Computed values

ωB97X-D3(BJ) gives the transition state of the gas-phase abstraction Ni(tmeda)Cl2 + Cl → Ni(CH3N(CH2)CH2CH2N(CH3)CH3)Cl2 + HCl (doublet path; tmeda: tetramethylethylenediamine) (remark: spin-contaminated) a C···H separation in the bond undergoing cleavage of 1.39 Å, a Mayer bond order (MBO) of the C–H bond being broken of 0.42, a Cl···H separation in the nascent bond of 1.46 Å and a Mayer bond order between the bond-forming Cl and H atoms of 0.60.

ωB97X-D3(BJ) predicts that the homogeneous gas reaction SiH₃N(CH₃)₂ + Br → SiH₃N(CH₂)(CH₃) + HBr (abstraction by Br) has a C–H bond distance (reacting bond, first reactant) of 1.11 Å, a Mayer bond order in reactant 1 of the C–H bond involved in the reaction of 0.96 and a Hirshfeld partial charge on C at the reaction center of the first reactant of -0.06 e.

ωB97X-D3(BJ) gives the gas-phase abstraction Co(Me-amd)2 + CH3 → Co(CH3NC(CH2)NCH3)(Me-amd) + CH4 (Me-amd: N,N'-dimethylacetamidinate) a C–H bond distance (reacting bond, first reactant) of 1.10 Å, a Mayer bond order in reactant 1 of the C–H bond involved in the reaction of 0.94, an atomic charge of Co in the first reactant from Hirshfeld population analysis of 0.37 e and a Hirshfeld partial charge on C at the reaction center of the first reactant of -0.11 e.

ωB97X-D3(BJ) predicts that the gas-phase abstraction MoH2(EtCp)2 + OH → MoH2(cyclo[C(CHCH3)CHCHCHCH])(EtCp) + H2O has a C–H bond distance (reacting bond, first reactant) of 1.10 Å, a Mayer bond order in reactant 1 of the C–H bond involved in the reaction of 0.94, an atomic charge of Mo in the first reactant from Hirshfeld population analysis of 0.35 e and a Hirshfeld partial charge on C at the reaction center of the first reactant of -0.07 e.